Simulation summary

## Mo-Fe-Ga compound Mo₃Fe₃Ga₂ (R3̄m)
PW91 results
net magnetic moment μ: 0.36 Bohr magnetons per atom

## Ca6NiAu7 (R-3)
DFT-PBE results
net magnetic moment μ: 0.00 Bohr magnetons per atom

## Nb-Co-Al compound NbCo₂Al (P4/mmm)
DFT (r2SCAN) results
V/N: 12.6 Å³/atom

## antiperovskite Cr₃GaN (Pm3̄m), (001) in-plane biaxial strain of -2.4%
DFT-PBEsol results
V/N: 10.4 Å³/atom

## RuTiCN (P3m1)
SevenNet-l3i5 (machine-learned potential) results
remark: without LO-TO splitting
highest Γ-point phonon frequency: 624 cm^-1

## WMoAgAl5 (P4/mmm)
DFT (LDA) results
average DOS within approximately ±0.2 eV of the Fermi level: 0.182 states/eV per atom
arithmetic mean of the Voigt and Reuss shear moduli: 95.90 GPa
Hill-averaged Young's modulus: 240.0 GPa
C11: 257.1 GPa
C12: 164.9 GPa
C13: 77.35 GPa

## w-InN, (0001) in-plane biaxial strain of +0.75%
LAK results
computed electronic band gap: 0.21 eV
measured: unstrained InN (wurtzite, P63mc): band gap = 0.7 eV (298 K, approximate)

## Cd₂AsCl (P3m1)
PBE+D3(BJ) results
remark: doubtful
C44: 5.49 GPa
νH: 0.427